{"compound": "trigonal ordered HgSe0.5Te0.5", "space_group": "P3m1", "system": "uniaxial [1-100] strain of +0.75%", "method": "DFT-r2SCAN", "lattice parameter along the a axis [Å]": 4.531, "unit cell dimension c [Å]": 14.75, "ρ_calc [g/cc]": 7.744, "⟨dNN⟩ [Å]": 2.737, "shortest Se–X distance (X in the first shell) [Å]": 2.676, "longest Se–neighbour distance in the first coordination sphere [Å]": 2.736}
{"compound": "tetragonal La3 Sn1", "space_group": "I4/mmm", "method": "DFT-PBEsol", "lattice parameter along the a axis [Å]": 4.878, "unit cell dimension c [Å]": 10.15, "ρ_calc [g/cc]": 7.362, "⟨dNN⟩ [Å]": 3.450}
{"compound": "triclinic Ga2 Mg1 Se3 Te1", "space_group": "P1", "method": "DFT-r2SCAN", "lattice parameter along the a axis [Å]": 5.836, "cell parameter along the b axis [Å]": 5.946, "unit cell dimension c [Å]": 6.823, "ρ_calc [g/cc]": 4.578, "⟨dNN⟩ [Å]": 2.476, "shortest Se–X distance (X in the first shell) [Å]": 2.425}
{"compound": "rhombohedral Cl6 Cs1 Sb1", "space_group": "R-3", "method": "DFT-r2SCAN", "lattice parameter along the a axis [Å]": 9.739, "unit cell dimension c [Å]": 8.999, "ρ_calc [g/cc]": 3.150, "⟨dNN⟩ [Å]": 2.553}